Calculated properties

Q: What does r2SCAN give for Rb3Sc(BO3)2 [P-3m1]?
A: The m_h* (ab plane) is 1.3 m0.

Task: estimate the r2SCAN+rVV10 result for ZrHSeCl [R3m].
Answer: m_h* (ab plane) 0.55 m0 and m_h* along c 3.2 m0

Task: estimate the r2SCAN+U result for UPbK2Br8 [P2/m].
Answer: effective mass of holes in the [101] direction 0.63 m0, m_h* along b 1.7 m0 and effective mass of holes in a direction inclined at 6° to [10−1] 24 m0

Q: What does r2SCAN give for Sr3N2 [C2/m]?
A: The m_h* along b is 1.5 m0, the m_h* along c is 1.5 m0 and the m_h* (⊥ bc plane) is 4.7 m0.

Task: estimate the r2SCAN+U result for SnMnO4 [Cmmm].
Answer: m_h* along b 1.6 m0, m_h* along c 1.9 m0 and a-axis hole effective mass 1.9 m0

Task: estimate the r2SCAN+rVV10 result for RbCsTe5 [Cm].
Answer: m_h* along b 0.23 m0, hole effective mass at 11° from the c* axis 0.47 m0 and effective mass of holes at 11° to the a-axis 0.95 m0

Task: estimate the r2SCAN+U result for hematophanite-type Fe3Pb4O8Br.
Answer: m_h* (ab plane) 0.72 m0

Task: estimate the r2SCAN+U+rVV10 result for MnHgBr5 [P-1].
Answer: effective mass of holes in a direction inclined at 17° to [101] 1.4 m0, effective mass of holes in a direction inclined at 17° to [1−1−1] 1.5 m0 and effective mass of holes in a direction inclined at 13° to [110] 3.3 m0

Q: What does r2SCAN give for Na2RbPO4 [I-42m]?
A: The m_h* (ab plane) is 5.6 m0 and the m_h* along c is 13 m0.

Task: estimate the r2SCAN+U result for FeOF [P21/c].
Answer: hole effective mass at 2° from the c* axis 1.9 m0, m_h* along b 4.0 m0 and effective mass of holes at 2° to the a-axis 13 m0

Q: What does r2SCAN+rVV10 give for CsLiNpTe3 [Cmcm]?
A: The m_h* along b is 1.8 m0, the a-axis hole effective mass is 2.3 m0 and the m_h* along c is 2.6 m0.

Task: estimate the r2SCAN+rVV10 result for BiGaTe [Pm].
Answer: effective mass of holes in a direction inclined at 10° to [10−1] 0.35 m0, m_h* along b 0.79 m0 and effective mass of holes in a direction inclined at 16° to [101] 1.7 m0